DFT results

DFT-r2SCAN run on silver sulfide (Cmcm) (remark: doubtful) finished: lattice parameter along the a axis = 4.745 Å
PET-MAD-S 1.6 (machine-learned potential) run on Sr2Cd2SiGe (P4mm) finished: elastic stiffness coefficient c44 = 35.25 GPa, Hill-averaged Poisson ratio = 0.226, isotropic aggregate VP = 4.098 km s⁻¹, shear sound speed (polycrystalline) = 2.439 km s⁻¹, Debye temperature ΘD from the average sound velocity = 271.9 K
HISS run on germanium disulfide (P3121), -0.75% biaxial strain parallel to (0001) finished: lowest optical-branch frequency at the BZ center (negative for an imaginary mode) = 62.06 cm⁻¹
r2SCANh run on SrCaF4 (I41/amd) finished: V/N = 15 A^3/atom